crystal, symmetry, method, bulk modulus divided by modulus of rigidity, longitudinal speed of sound [km s⁻¹], speed of sound (transverse waves) [km s⁻¹], mean acoustic wave velocity [km s⁻¹], characteristic Debye temperature Θ [K], minimum lattice thermal conductivity [W/m·K]
C8H3BrO4Zn, P21/c, r2SCAN+rVV10, 1.77, 3.26, 1.85, 2.06, 268, 0.74